Calculated properties

We ran PBEsol on the Ag_Co defect in fluorite-type CoSi2 [Fm-3m, #225] (1 out of 8) and found that its lattice parameter a is 5.378 angstrom, its ⟨d⟩ from the doped site to its 8 NNs is 2.499 angstrom and its change in cell volume per atom is 3.788 %.
When the (100) surface plane of GaAl4Sb5 [Imm2, #44] (8.7 Å thin film) is calculated with SCAN (remark: doubtful: it includes the strain energy of another functional's geometry), the γ_surf is 0.7 J/m².
When a 2D sheet of SnGeSb4Te6Se2 is calculated with PBEsol, the EA is 4.4 eV.
When B2GaAl2P5 [R3m, #160] is calculated with PBEsol, the V/N is 17 Å^3/atom.
We ran HSE06@PBE on the (11-20) surface plane of Zn2PI [R3m, #160] (6.0 Å thin film) and found that its EA is 3.3 eV.
When the Fe_Al defect (next to 6 Al and 6 Ti) in r-TiAl2 (1 out of 16) is calculated with PBEsol, the DOS near EF (about ±0.4 eV) is 0.515 states/eV per atom.
We ran revPBE+D3(BJ) on the (11-20) surface plane of rhombohedral Sb [R-3m, #166] (8.7 Å thin film) (remark: doubtful) and found that its DOS near EF (about ±0.2 eV) is 0.158 states/eV per atom.
We ran r2SCAN on the neutral V_C defect (site 3 of 6) in TiSiC2 [P3m1, #156] (36-atom cell, μi = μi(pure element)) and found that its ΔEf is 3.6 eV.
We ran PBE on a 2D sheet of InCrFe2O4Cl4 (remark: not the ground state) and found that its total magnetic moment per atom is 1.0 μB/atom.
When the (001) surface plane of Ta2WSi6 [C222, #21] (19.6 Å thin film) is calculated with SevenNet-0 (machine-learned potential), the γ_surf is 1.6 J/m².
When Na2MnN2 [P-3m1, #164] is calculated with PBEsol, the V/N is 13 Å^3/atom.
We ran vdW-DF-C09 on the (010) surface of CaF2 [Pnma] (5.5 Å film) and found that its valence band maximum below the vacuum level is 7.9 eV. When CaF2 (Fm-3m) is measured, the ionisation energy is 11.96 eV (printed as work function, Fermi energy plus half the gap).